Mg2CdZnO4 (R3m) by LAK (remark: doubtful: it includes the strain energy of another functional's geometry) -> formation energy -2.2 eV/atom